First-principles data

Within BEEF-vdW, the neutral hydrogen interstitial in B4 Mo1 Nb1 Ta2 [Amm2] (supercell of 24 atoms) is found to have an electronic DOS in a window of about ±0.4 eV centered on the Fermi energy of 0.328 states/eV per atom.
Within r2SCAN+SOC, a platinum-for-ruthenium substitution in B1 Ga1 Ru2 [C2/c] (substituted fraction x = 1/12) is found to have an electronic DOS in a window of about ±0.4 eV centered on the Fermi energy of 0.431 states/eV per atom.
Within hybrid DFT (HSE06), Tl substituting for Ga in TaZn2Ga4 [I4/mmm] (1 in 16) is found to have an electronic DOS in a window of about ±0.4 eV centered on the Fermi energy of 0.307 states/eV per atom.
Within DFT (r2SCAN), a bismuth-for-germanium substitution (4-fold site) in Au1 Ba2 Ge3 In4 [C222] (substituted fraction x = 1/9) is found to have an electronic DOS in a window of about ±0.4 eV centered on the Fermi energy of 0.366 states/eV per atom.
Within DFT (r2SCAN), a nickel-for-silver substitution in α′-Ag3In [Pm-3m] (x_Ni = 4.17%) (remark: doubtful) is found to have an electronic DOS in a window of about ±0.4 eV centered on the Fermi energy of 0.331 states/eV per atom.
Within DFT (r2SCAN), Ru1 Ta5 W4 [P4/mmm] is found to have an electronic DOS in a window of about ±0.4 eV centered on the Fermi energy of 0.552 states/eV per atom.
Within DFT (PBEsol), a neutral Ni interstitial in Ni5Ge3 [P63/mcm] (32-atom cell) is found to have an electronic DOS in a window of about ±0.4 eV centered on the Fermi energy of 0.459 states/eV per atom.
A cobalt-for-ruthenium substitution in Pd1 Rh2 Ru1 [P4/mmm] (substituted fraction x = 1/8) was studied in hybrid DFT (HSE06) (remark: doubtful: the cells may be in different spin or electronic states, so their differences needn't come from the stated change), where its electronic DOS in a window of about ±0.4 eV centered on the Fermi energy equals 0.772 states/eV per atom.
A magnesium-for-titanium substitution in HfGa2-type TiAl2 (x_Mg = 12.5%) was studied in HISS, where its electronic DOS in a window of about ±0.4 eV centered on the Fermi energy equals 0.298 states/eV per atom.
NbIr2 [P-1] was studied in DFT (r2SCAN), where its electronic DOS in a window of about ±0.4 eV centered on the Fermi energy equals 0.653 states/eV per atom.
Within SCAN+rVV10, C1 Hf3 N4 Zr2 [C2/m] is found to have an electronic DOS in a window of about ±0.4 eV centered on the Fermi energy of 0.275 states/eV per atom.
A strontium-for-potassium substitution (6-fold site) in K4 P2 Pt1 [R-3m] (substituted fraction x = 1/16) was studied in r2SCAN+rVV10 (remark: doubtful: a missing or small moment may come from starting with too little spin, or none), where its electronic DOS in a window of about ±0.4 eV centered on the Fermi energy equals 0.632 states/eV per atom.
A platinum-for-rhodium substitution (next to 8 Al and 6 Ni) in Al2 Ni1 Rh1 [P4/mmm] (x_Pt = 8.33%) was studied in DFT (PBEsol), where its electronic DOS in a window of about ±0.4 eV centered on the Fermi energy equals 0.494 states/eV per atom.
Within r2SCAN+rVV10, Hf3 N6 Ta1 Zr2 [P3m1] is found to have an electronic DOS in a window of about ±0.4 eV centered on the Fermi energy of 0.268 states/eV per atom.
An oxygen-for-carbon substitution in C1 Hf1 N2 Zr2 [I4/mmm] (substituted fraction x = 1/5) was studied in rMGGAC, where its electronic DOS in a window of about ±0.4 eV centered on the Fermi energy equals 0.291 states/eV per atom.
A neutral titanium self-interstitial in Pt3 Ti2 Zr3 [P63/mcm] (supercell of 32 atoms) was studied in HISS, where its electronic DOS in a window of about ±0.4 eV centered on the Fermi energy equals 0.630 states/eV per atom.
Within DFT (PBEsol), a neutral missing niobium atom (site 6 of 7) in Nb13 W3 [Amm2] (supercell of 32 atoms) is found to have an electronic DOS in a window of about ±0.4 eV centered on the Fermi energy of 1.102 states/eV per atom.
Neutral zirconium on the titanium site in N1 Ti3 Zr1 [Pm-3m] (supercell of 40 atoms) was studied in DFT (r2SCAN), where its electronic DOS in a window of about ±0.4 eV centered on the Fermi energy equals 0.922 states/eV per atom.
A tantalum-for-tungsten substitution (12-fold site) in Ti1 W1 [R3] (substituted fraction x = 1/16) was studied in DFT (PBEsol), where its electronic DOS in a window of about ±0.4 eV centered on the Fermi energy equals 1.085 states/eV per atom.
Within DFT (r2SCAN), a cobalt-for-copper substitution in Ca2 Cu2 Y1 [P4/mbm] (substituted fraction x = 1/12) is found to have an electronic DOS in a window of about ±0.4 eV centered on the Fermi energy of 0.711 states/eV per atom.
Within GFN1-xTB (tight binding), S2 Se6 Ta1 W3 [P-6m2] is found to have an electronic DOS in a window of about ±0.4 eV centered on the Fermi energy of 0.267 states/eV per atom.
Within WC, neutral palladium on the yttrium site in Pd2 Pt1 Sn3 Y3 [P31m] (supercell of 27 atoms) is found to have an electronic DOS in a window of about ±0.4 eV centered on the Fermi energy of 0.505 states/eV per atom.
A copper-for-cobalt substitution in Co1 Fe2 [P-6m2] (substituted fraction x = 1/18) was studied in r2SCAN+rVV10, where its electronic DOS in a window of about ±0.4 eV centered on the Fermi energy equals 0.995 states/eV per atom, its spin polarisation in the vicinity of the Fermi level equals -72.65 %, its net spin magnetization integrated over the cell equals 127.9 μ_B and its highest spin moment of any atom equals 2.807 μ_B.
Within vdW-DF-cx, a neutral magnesium self-interstitial in Al1 Mg7 [I4/mmm] (supercell of 40 atoms) is found to have an electronic DOS in a window of about ±0.4 eV centered on the Fermi energy of 0.417 states/eV per atom.